With LDA, we obtain for rhombohedral PbP2Te4 (space group R-3m) (remark: without LO-TO splitting) a highest phonon wavenumber at q = 0 (without LO–TO splitting) of 269 cm⁻¹.
Calculations on hexagonal ordered Ge0.5Si0.5C (space group P-6m2) with DD-RSH-CAM yield a theoretical band-gap energy of 2.32 eV.